First-principles data

Crystal; Space group; System; Method; Remark; Result
underdense amorphous InGaZnO₄ of density 5.24 g/cm³; -; "O atom (bonded to 2 Ga and 1 Zn; 2.78 Å from the defect) at interstitial H (charge -1; as H on metal; nearest metals Zn at 1.7 Å, Zn at 1.8 Å, Ga at 3.3 Å, In at 3.5 Å and In at 3.6 Å)"; LAK on r2SCAN geometries; "such values missed their lab check; a learned potential made the glass; usually not the lowest form at this charge; includes a lasting rearrangement of the glass"; C_Q(¹⁷O) 4.56 MHz
(0001) surface of wurtzite CoO bearing 5.7 bridging OH groups per square nanometre, representing cobalt native oxide; -; "reaction [C2H3O2]* + MoCl5 → Cl* + [C2H3O2]MoCl4* at a full inhibitor layer of acetic acid (bound by AcOH + OH* → C2H3O2* + H2O; 5.7 per nm²), surface cell area 1.40 nm²"; HSE06-D3(BJ)//r2SCAN+rVV10; "not checked against measurements; its electronic state is in doubt; other bonds change too"; reaction energy with the products still adsorbed, referenced to the separated reactants -0.18 eV
scandium-doped HfO₂ in the polar Pca2_1 phase, Sc on 12.5% of cation sites with compensating V_O on 3.12% of O sites; -; cell and ions relaxed to zero stress, single Hf₂₈Sc₄O₆₂ SQS cell; HSE06 on r2SCAN+rVV10 geometries; not checked against measurements; calculated band-gap energy (counting any defect levels) 5.41 eV
dissociation of adsorbed MoOBr into adsorbed MoO and Br on Mo(111); -; -; optB88-vdW//rev-vdW-DF2; the same calculation in rev-vdW-DF2 missed its lab check; activation barrier relative to the adsorbed reactant 0.39 eV
free pair of neutral hafnium atoms; -; lowest-energy electronic solution found, interaction potential in units of the bare nucleus–nucleus Coulomb energy; scalar-relativistic r2SCAN; not checked against measurements; "ratio of the interatomic potential to the unscreened nuclear Coulomb repulsion at 0.9 Å 0.00518; ratio of the interatomic potential to the unscreened nuclear Coulomb repulsion at 1 Å 0.00340"
Ir; Fm3̄m; argon replacing iridium at the 60-degree (1/2)⟨110⟩ dislocation, b = 1/2⟨110⟩, line direction ⟨110⟩, slip plane (111), defect spacing of 8.1 Å along the line; r2SCAN on PBEsol geometries; this method missed its lab check in other metals; segregation energy to the dislocation, sign chosen so that positive means attraction 2.43 eV
IrLaAs; I4₁md; DFT-r2SCAN optimised crystal structure; r2SCAN + spin-orbit coupling; -; mean Fermi velocity vF 3.80 ×10⁵ m/s
WC; P-6m2; free-standing 0.73 nm thick (11-20) film, 5 atomic layers; PBEsol on rescaled r2SCAN geometries; this method missed its lab check on elements' work functions; electron work function 4.74 eV
Al₂O₃/In-terminated InAs(001); -; "Al atom (bonded to 5 O at 1.79 to 1.89 Å; 2.9 Å into the amorphous Al2O3 from the interface) in a stack"; r2SCAN ΔSCF on HSE06 geometries; "atoms' shifts narrowly missed their lab check; one small model of the interface; the frozen core made Al's shifts 12% off in test molecules"; aluminum 2p binding energy minus its average over the interior of the amorphous Al₂O₃ layer -0.40 eV
4H-SiC; P6₃mc; complex formed by interstitial H and a Cl dopant on a C site (Hᵢ–Cl_{C}), 4H polytype, charge -1, spin 1/2, on the hexagonal site of C, about C1 symmetry, nucleus: C with 4 Si at 1.87 to 1.89 Å, 4.39 Å from the atom with the most spin; HSE06; -; "¹³C isotropic hyperfine parameter a_iso 23.5 MHz; anisotropic ¹³C HFC A_aniso (A∥ = A_iso + 2A_aniso) 1.37 MHz; Voronoi atomic spin population ρ 0.015 electrons; s contribution to the site's PAW-sphere spin magnetisation 0.003 electrons; p-orbital spin population in the atom's PAW sphere 0.007 electrons"
the aqueous reaction H2O + SiH2(OH)(OSiH3) → SiH2(OH)2 + SiH3(OH); -; undissociated molecules at 1 mol/L in pure water, no explicit solvent; r2SCAN-D4/SMD//B3LYP-D4; checked against only a few measurements; reaction Gibbs energy ΔrG at 25 °C 4.5 kJ/mol
gaseous trichloro(propyl)silane (Si(nPr)Cl3); -; C atom (bonded to 2 H and 2 C), isolated molecule; RPBE ΔSCF on r2SCAN+rVV10 geometries; -; "EB(C 1s) (E_vac = 0, calibrated to one experimental line) 290.94 eV; C 1s XPS peak shift in binding energy, referenced to C with 4 bonded H neighbours in CH₄ vapour 0.10 eV"